Calculations on double perovskite Ca2NaIO6 with r²SCAN yield a mass density of 4.30 g cm⁻³, a signed distance to the hull of all other phases (positive above) of -37 meV/atom and a cohesion energy of 4.35 eV per atom.
With PBEsol with the coupling to phonons, we obtain for CuPtIrZr (Pmmm) an electronic heat capacity coefficient γ_el of 2.30 mJ/(mol K²).
With r²SCAN, we obtain for Ni3W2Si (P6_3/mmc) a modulus of rigidity (G) of 160.2 GPa and a modulus of elasticity in tension of 405 GPa.
Calculations on InSeCl (R3m) with r2SCAN+rVV10 yield an enthalpy of formation of -1.00 eV per atom.